Calculated properties

GGA-PBE predicts that Ga3O6Sc (space group R3, no. 146) (+2.25% uniaxial strain along [11-20], other dimensions held) has a mean distance to the nearest neighbour of 1.974 Å, a shortest distance from Ga to its first shell of neighbours of 1.950 Å and a longest distance from Ga to its first shell of neighbours of 2.185 Å. GGA-PBE gives cubic tricobalt tetroxide (+3.6% shear strain between [001] and [110]) a mean distance to the nearest neighbour of 1.924 Å, a shortest distance from Co to its first shell of neighbours of 1.921 Å and a longest distance from Co to its first shell of neighbours of 1.940 Å. GGA-PBEsol predicts that ordered In0.2Ga0.4Al0.4As (space group I-4m2, no. 119) (+3% biaxial strain in the (001) plane, other dimensions held) has a mean distance to the nearest neighbour of 2.528 Å, a shortest distance from Ga to its first shell of neighbours of 2.513 Å and a longest distance from Ga to its first shell of neighbours of 2.523 Å. GGA-PBEsol predicts that GeO6Si2 (space group C222, no. 21) (+3% uniaxial strain along [001], other dimensions held) has a mean distance to the nearest neighbour of 1.641 Å, a shortest distance from O to its first shell of neighbours of 1.627 Å and a longest distance from O to its first shell of neighbours of 1.742 Å. GGA-PBEsol predicts that AlC2W3 (space group P63/mmc, no. 194) (+3.38% shear strain between [11-20] and [0001]) has a mean distance to the nearest neighbour of 2.213 Å, a shortest distance from C to its first shell of neighbours of 2.093 Å and a longest distance from C to its first shell of neighbours of 2.185 Å. GGA-PBEsol predicts that ordered ScGa0.5Al0.5O3 (space group R3, no. 146) (+1.5% shear strain between [0001] and [1-100]) has a mean distance to the nearest neighbour of 1.943 Å, a shortest distance from Ga to its first shell of neighbours of 1.945 Å and a longest distance from Ga to its first shell of neighbours of 2.100 Å. r²SCAN predicts that Mg7ZnO8 (space group P2/m) (+3.6% shear strain between [100] and [010]) has a mean distance to the nearest neighbour of 2.078 Å, a shortest distance from Zn to its first shell of neighbours of 2.104 Å and a longest distance from Zn to its first shell of neighbours of 2.160 Å. GGA-PBEsol gives ScNbSn4 (space group I422) (+1.5% biaxial strain in the (110) plane, other dimensions held) a mean distance to the nearest neighbour of 2.937 Å, a shortest distance from Sn to its first shell of neighbours of 2.974 Å and a longest distance from Sn to its first shell of neighbours of 3.740 Å. LDA predicts that ordered K0.5Na0.5H (space group P4/mmm, no. 123) (+3% shear strain between [110] and [001]) has a mean distance to the nearest neighbour of 2.575 Å, a shortest distance from Na to its first shell of neighbours of 2.575 Å and a longest distance from Na to its first shell of neighbours of 2.579 Å. GGA-PBEsol predicts that ordered In0.6Ga0.4P (space group R3m, no. 160) (-4.5% biaxial strain in the (0001) plane, other dimensions held) has a mean distance to the nearest neighbour of 2.364 Å, a shortest distance from In to its first shell of neighbours of 2.437 Å and a longest distance from In to its first shell of neighbours of 2.487 Å. r²SCAN gives Al7MoPt3W (space group P312, no. 149) (-4.5% biaxial strain in the (11-20) plane, other dimensions held) a mean distance to the nearest neighbour of 2.577 Å, a shortest distance from Al to its first shell of neighbours of 2.568 Å and a longest distance from Al to its first shell of neighbours of 2.875 Å. PBE+D3(BJ) gives AuITe (space group P21/c, no. 14) (+3% biaxial strain in the (010) plane, other dimensions held) a mean distance to the nearest neighbour of 2.690 Å, a shortest distance from Te to its first shell of neighbours of 2.677 Å and a longest distance from Te to its first shell of neighbours of 2.720 Å. GGA-PBE gives AlCuHf2 (space group P3m1, no. 156) (on the lattice of Ti2CuAl) a mean distance to the nearest neighbour of 2.622 Å and a mean distance from the Hf site to its 12 nearest neighbours of 2.882 Å. rev-vdW-DF2 predicts that GeIn2S2Te2 (space group R3m, no. 160) (on the lattice of GeAs2S2Te2) has a mean distance to the nearest neighbour of 2.708 Å and a mean distance from the In site to its 6 nearest neighbours of 2.928 Å. GGA-PBE gives InB3P4 (space group P-43m) (+2.4% uniaxial strain along [111], other dimensions held) a mean distance to the nearest neighbour of 2.114 Å, a shortest distance from In to its first shell of neighbours of 2.377 Å and a longest distance from In to its first shell of neighbours of 2.383 Å. GGA-PBE gives Ca2O6SnZr (space group P4/mmm, no. 123) (on the lattice of Pb2ZrSnO6) a mean distance to the nearest neighbour of 2.229 Å and a mean distance from the Ca site to its 12 nearest neighbours of 2.932 Å. r2SCAN+D3(BJ) predicts that ordered MoS0.5Se1.5 (space group P2/m, no. 10) (+3% shear strain between [010] and [001]) has a mean distance to the nearest neighbour of 2.461 Å, a shortest distance from Se to its first shell of neighbours of 2.518 Å and a longest distance from Se to its first shell of neighbours of 2.534 Å. GGA-PBEsol gives ferroelectric orthorhombic hafnia (+3% shear strain between [100] and [010]) a mean distance to the nearest neighbour of 2.058 Å, a shortest distance from O to its first shell of neighbours of 2.023 Å and a longest distance from O to its first shell of neighbours of 2.248 Å. PBE+D3(BJ) predicts that GaSbSe2Te (space group R3m, no. 160) (on the lattice of InSbSe2Te) has a mean distance to the nearest neighbour of 2.784 Å and a mean distance from the Ga site to its 3 nearest neighbours of 2.640 Å. GGA-PBE predicts that nickel monoaluminide (space group P-6m2, no. 187) (on the lattice of NiPt) has a mean distance to the nearest neighbour of 2.642 Å and a mean distance from the Al site to its 12 nearest neighbours of 2.682 Å. GGA-PBE gives a sheet of stannous oxide (+2.25% uniaxial strain in its plane, at right angles to a shortest lattice vector, other dimensions held) a mean distance to the nearest neighbour of 2.261 Å, a height between the outermost atoms of 2.330 Å, a shortest distance from O to its first shell of neighbours of 2.261 Å and a longest distance from O to its first shell of neighbours of 2.276 Å. GGA-PBEsol gives AuIn4 (space group C2/m, no. 12) (+1.6% uniaxial strain along [010], other dimensions held) a mean distance to the nearest neighbour of 2.941 Å, a shortest distance from Au to its first shell of neighbours of 2.805 Å and a longest distance from Au to its first shell of neighbours of 2.810 Å. GGA-PBE gives SSeSn3Te (space group Cm, no. 8) (on the lattice of Ge3SSeTe) a mean distance to the nearest neighbour of 2.780 Å and a mean distance from the Sn site to its first shell of neighbours of 2.896 Å. r²SCAN gives HgPb4Pd (space group I422, no. 97) (+2% uniaxial strain along [001], other dimensions held) a mean distance to the nearest neighbour of 3.075 Å, a shortest distance from Pd to its first shell of neighbours of 2.920 Å and a longest distance from Pd to its first shell of neighbours of 3.152 Å.